DFT results

half-Heusler ScRhTe / r²SCAN+rVV10 / modulus of elasticity in shear 53 GPa / E-modulus 140 GPa